Task: estimate the r2SCAN result for tetragonal chromium monoboride (I4_1/amd) (remark: the magnetic order is undecided).
Answer: largest atomic moment 0.45 μB, magnetisation 0.00 T, size of the spin polarisation at Fermi level 0.00 % and lead of parallel spins over the best other order -2 meV per magnetic atom

Task: estimate the r2SCAN+rVV10 with independent particles and HSE06's gap, at long wavelengths result for barium selenate (Pnma) (gap: HSE06, wavelength: 589, thickness: 500).
Answer: long-wave refractive index by independent particles 1.75 and long-wave birefringence by independent particles 0.035